| Compound | Case | Method | Remark | Result |
|---|---|---|---|---|
| S at the Σ9 (114)[1-10] symmetric tilt grain boundary in bcc Mo | one solute atom per 0.84 nm² | RPBE | only its sign in r2SCAN was checked against measurements | effect of solute on work of separation, per solute atom, Rice-Wang (positive = cohesion-enhancing, negative = embrittling), ground-state solute site on either fracture surface -2.06 eV |
| As substituting for Si at the Σ5 (210)[001] symmetric tilt grain boundary in fluorite NiSi2 | solute concentration at the boundary of 1 atom/1.30 nm² | GGA-PBEsol | not checked against measurements; the cut leaves faces that lie above the crystal's plain ones | free-surface minus interface segregation energy per solute atom (Rice-Wang, negative = embrittling), with the solute at its as-cleaved surface site -0.42 eV |
| Ti at the Cu(001)/TiN(001) coincidence interface | one solute atom per 0.83 nm², with TiN strained 1.5% and 1.5% to fit a 13:9 surface-cell match at 33.7° rotation | GGA-PBEsol | the same calculation in r2SCAN missed its lab check; an idealized interface, with no sites tried inside the TiN | Rice-Wang change in work of separation per solute atom, solute on the Cu fracture surface (negative if embrittling) 1.36 eV |
| In at the symmetric [1-210] tilt grain boundary with (10-11) boundary plane in hcp Ru | solute concentration at the boundary of 1 atom/0.66 nm² | r²SCAN | only its sign was checked against measurements | free-surface minus interface segregation energy per solute atom (Rice-Wang, negative = embrittling), with the solute at its as-cleaved surface site -1.93 eV; change in work of separation per unit area (solute left in its as-cleaved position) -0.47 J/m² |